## PbMnMgF6 [P312]
DFT-PBEsol results
theoretical E$_g$: 2.30 eV

## CaAg2Al [P63/mmc]
PBEsol+D3(BJ) results
theoretical E$_g$: 0.00 eV

## Cd$_2$K$_2$SrTe$_4$ [C2/m, monoclinic]
DFT-HSE06 results
theoretical E$_g$: 2.09 eV

## Pb$_3$S$_4$Zn [P$\bar{4}$3m, cubic]
DFT-r2SCAN results
theoretical E$_g$: 0.35 eV

## Mg$_4$S$_2$SeTe [P3m1, trigonal], +1% equibiaxial strain in (0001)
GLLB-SC results
theoretical E$_g$: 3.35 eV

## CsF$_4$Sb [C2, monoclinic], in the CsAsF$_4$ lattice
DFT-r2SCAN results
theoretical E$_g$: 4.77 eV

## TiSSe [Pc]
LAK results
theoretical E$_g$: 1.43 eV

## Ca$_2$Co$_2$N$_3$ [C2/m, monoclinic], at 15 GPa
PBEsol+DMFT results
theoretical E$_g$: 0.00 eV